{"compound": "barium calcium nickel silicide (BaCaNi2Si2)", "space_group": "P4mm, #99", "system": "K_Ba, 1 of 4 replaced", "method": "r2SCAN", "length of lattice vector a [Å]": 3.971, "cell length c [Å]": 8.844, "avg. dopant–NN distance (8 neighbors) [Å]": 3.478, "change in cell volume per atom [%]": -0.100}
{"compound": "barium titanium nickel arsenide (BaTiNiAs2)", "space_group": "I-4m2, #119", "system": "(100)-oriented surface, slab thickness = 6.0 Å", "method": "vdW-DF-cx", "maximum spin magnetic moment on a single atom [μB]": 0.888}
{"compound": "MgAlNO", "space_group": "Pca2_1, #29", "method": "r2SCAN", "formation enthalpy [eV per atom]": -2.22}
{"compound": "MgHgZn2S4", "space_group": "R3m", "system": "(11-20) surface, 5.9 Å film", "method": "PBEsol", "electron affinity [eV]": 3.80}
{"compound": "Sn2Ge2SSe3", "space_group": "Cm, #8", "method": "r2SCAN", "calculated band-gap energy [eV]": 0.28}
{"compound": "TaPt intermetallic", "space_group": "P4/nmm, #129", "method": "HSE06", "density of states within about 0.4 eV of the Fermi energy [states/eV per atom]": 0.350}
{"compound": "bismuth disulfide", "space_group": "C2/m, #12", "system": "Te_Bi (site 1 of 2), 1 of 12 replaced", "method": "MS-B86bl", "remark": "doubtful: it includes the strain energy of another functional's geometry", "substitution energy E_sub [eV]": 1.77}
{"compound": "hafnium iridium aluminum silicide (Hf3IrAl3Si2)", "space_group": "P-62m, #189", "system": "(10-10)-oriented surface, slab thickness = 11.3 Å", "method": "MGGAC", "E_vac − E_F [eV]": 3.74}